Computed values

| Compound | Symmetry | Case | Method | dNN(O), bulk, q = +1 [Å] | Lowdin charge of O, bulk defect in charge state +1 [e] |
|---|---|---|---|---|---|
| hexagonal aluminum nitride AlN | P63mc, #186 | O_N at a c-type screw threading dislocation, Burgers vector b = [0001], ξ ∥ [0001], most stable core structure found, defect spacing of 10.0 Å along the dislocation line | r²SCAN | 1.95 | -0.77 |